Simulation summary

Q: What does r2SCAN meta-GGA give for O16RaTa6 in No. 38?
A: The ΔE(VB1–VB2) is 0.12 eV.

Q: What does r2SCAN+rVV10 give for C24H23NO5S in No. 1?
A: The ΔE(VB1–VB2) is 0.76 eV.

Task: estimate the r2SCAN+rVV10 result for Cl8MgPbSn2 in No. 10.
Answer: ΔE(VB1–VB2) 0.34 eV

Q: What does r2SCAN+rVV10 give for C12H9ClFNO3 in P-1?
A: The ΔE(VB1–VB2) is 0.16 eV.

Task: estimate the r2SCAN meta-GGA result for YCuSnSe2S in Cmcm.
Answer: ΔE(VB1–VB2) 0.07 eV

Task: estimate the r2SCAN meta-GGA result for BiO4Rb2Y in No. 10.
Answer: ΔE(VB1–VB2) 1.59 eV

Q: What does r2SCAN meta-GGA give for CCsNO in No. 46?
A: The ΔE(VB1–VB2) is 0.00 eV.

Q: What does r2SCAN+rVV10 give for AsF6I3 in No. 2?
A: The ΔE(VB1–VB2) is 0.08 eV.

Task: estimate the r2SCAN meta-GGA result for Li10N3Br in P-6m2.
Answer: ΔE(VB1–VB2) 0.20 eV

Q: What does r2SCAN meta-GGA give for Ca4Cu2N4Sr in No. 130?
A: The ΔE(VB1–VB2) is 0.00 eV.

Task: estimate the r2SCAN meta-GGA result for ordered Ga0.5Al0.5N in No. 26.
Answer: ΔE(VB1–VB2) 0.00 eV

Task: estimate the r2SCAN+rVV10 result for GeS6SiTl4 in No. 1.
Answer: ΔE(VB1–VB2) 0.03 eV